First-principles data

ZnCdSn$_{2}$O$_{4}$ [P4/mmm] was studied in PBE+D3(BJ), where its ΔE$_{f}$ equals -0.95 eV/atom.
Within MACE-MPA-0 (machine-learned potential), BeZnS2 [P-6m2] is found to have a ΔE$_{f}$ of -0.64 eV/atom.
Within r2SCAN, Al$_{2}$Ca [P6/mmm] (started as P6/mmm) is found to have a ΔE$_{f}$ of -0.28 eV/atom. When Al2Ca (Fd-3m) is measured, the formation enthalpy is -100 kJ/mol.
Within PBE, BaCO$_{3}$ (barium carbonate) [P6$_{3}$/mmc] is found to have a ΔE$_{f}$ of -2.16 eV/atom. When BaCO3 (witherite, Pnma) is measured, the formation enthalpy is -1213 kJ/mol.
Within PBE, NiCo$_{4}$Mn$_{5}$ [P4/mmm] (remark: doubtful: it includes the strain energy of another functional's geometry) is found to have a ΔE$_{f}$ of -0.04 eV/atom.
Within PBEsol, WHfSi [Ima2] is found to have a ΔE$_{f}$ of -0.48 eV/atom.
GaInSc$_{2}$O$_{6}$ [Cm] was studied in PBEsol, where its ΔE$_{f}$ equals -2.65 eV/atom.
HgIn$_{2}$S$_{4}$ (mercury indium sulfide) [P$\bar{4}$2m] was studied in r2SCAN, where its ΔE$_{f}$ equals -0.62 eV/atom.